DFT results

[r2SCAN] La2B4O8BrCl in P1: energy of mixing from LaB2O4Cl and LaB2O4Br in the P-1 structure = 1.282 meV/atom